Calculated properties

According to PW91, TiIrCo2Si4 in Pm has a density of states within about 0.2 eV of the Fermi energy of 0.730 states/eV per atom.
At the MS2 level, SnGeSe4 in I-4 (+1.5% biaxial strain in the (001) plane) shows a hole effective mass (harmonic mean over directions) of 0.542 m_e, an E(ε) − E(0) of 0.317 meV atom⁻¹ and an average in-plane stress (tensile positive) of 0.146 GPa.
According to PBEsol, γ-CuTi-type TiAg (+0.8% biaxial strain in the (110) plane) has a density of states within about 0.2 eV of the Fermi energy of 0.484 states/eV per atom, a mean Fermi velocity ⟨vF⟩ of 3.611 10⁵ m/s, an E(ε) − E(0) of 0.758 meV atom⁻¹ and an average in-plane stress (tensile positive) of 0.893 GPa.
According to PBEsol, CsLiTa2O6 in R3m has a ρ of 7.494 g/cm3, a mean nearest-neighbor separation of 2.026 Å, a lattice parameter a of 5.683 Å, a lattice constant c of 14.21 Å and a ⟨d⟩ from the Cs site to its 12 NNs of 2.864 Å.